First-principles data

1. a free-standing (101) film of 6 cation layers cut from tetragonal (P42/nmc) Hf0.5Zr0.5O2, indexed on a 3.6 × 3.6 × 5.2 Å cell, Hf and Zr in alternate planes, bare, doped with 1 Si for Hf per 45 Å² cell, dopants in the second cation layer: one-shot HSE06 on r2SCAN+rVV10 orbitals and geometries (remark: the same calculation in r2SCAN+rVV10 missed its lab check) segregation energy relative to the film center (negative = favorable) -0.171 eV per Si
2. HI adsorbed on Ir(111), with a quarter layer of O in fcc hollows (2×2), coverage 0.98 per nm², intact: r2SCAN+rVV10 (remark: at best metastable, as a reacted form is lower in r2SCAN+rVV10) shortest bond from adsorbate I to surface Ir 2.68 angstrom, d_min(H···O) for I-H···O hydrogen bonds donated by the adsorbate 2.25 angstrom, largest Δr(I–H) upon adsorption 0.026 angstrom
3. amorphous In-Ga-Zn oxide (In:Ga:Zn = 1:3:2), Ga atom (neighbours O at 1.78, 1.83, 1.88 and 2.04 Å; nearest metal Ga at 2.85 Å; 3.0 Å from the defect) at an O vacancy (charge +2; the missing O was bonded to 1 In and 2 Ga; nearest metals Ga at 2.2 Å, In at 2.6 Å, Ga at 3.0 Å, Zn at 3.4 Å and In at 3.5 Å): LAK on r2SCAN geometries (remark: such values missed their lab check; a learned potential made the glass; includes a lasting rearrangement of the glass) C_Q(⁷¹Ga) 31.8 MHz, EFG tensor asymmetry 0.28
4. Ga2O3 (amorphous), O atom (bonded to 3 Ga; 2.55 Å from the defect) at interstitial H (charge -1; as H on metal; nearest metals Ga at 1.6 Å, Ga at 1.7 Å, Ga at 2.5 Å, Ga at 2.6 Å and Ga at 3.2 Å): LAK on r2SCAN geometries (remark: such values missed their lab check; a learned potential made the glass; usually not the lowest form at this charge) ¹⁷O quadrupolar coupling constant C_Q 5.97 MHz
5. Heusler InAg2Li, J ⟂ [10-1] within the (111) surface plane, single crystal, Fuchs-Sondheimer-type diffuse surfaces with p = 0: r2SCAN + a Boltzmann size-effect model (remark: not checked against measurements; its bulk resistivity comes from a calculation that missed its lab check) thin-film resistivity at 295 K and 5 nm thickness 17.0 μΩ·cm, thin-film resistivity at 295 K and 10 nm thickness 12.2 μΩ·cm, thin-film resistivity at 295 K and 20 nm thickness 9.62 μΩ·cm
6. unsupported 8-cation-layer (001) slab cleaved from ferroelectric o-ZrO2 (Pca21), after in-plane cell relaxation, using pre-relaxation areas, no surface passivation, c as polar axis, P+ and P− faces as cut: r2SCAN+rVV10 (remark: not checked against measurements; the film left that phase as it relaxed, and what it became depends on the search; the k-mesh can miss a band edge) ionisation energy E_I on the P+ side 7.71 eV, IE of the P⁻ face 7.71 eV, E_ea (positively polarised face) 3.50 eV, electron affinity (EA) on the face with negative polarisation charge 3.50 eV, computed electronic band gap (counting any surface states) 4.21 eV
7. CH2CH* + O* -> C2H2* + OH* on Mo (111): rev-vdW-DF2 (remark: not checked against measurements) surface reaction energy ΔE, each adsorbate in its own cell -0.20 eV
8. m-HfO2(-111), initially bare, θ(HCl) = 6.9 nm⁻², removal of one surface atom as HfCl4(g), 1.31 nm² supercell: r2SCAN+rVV10 (remark: not checked against measurements; a rebuilt layer, which a real surface needn't reach; an upper bound) ΔE_rem (minimum over sites found, any ligands supplied by the surface) 4.86 eV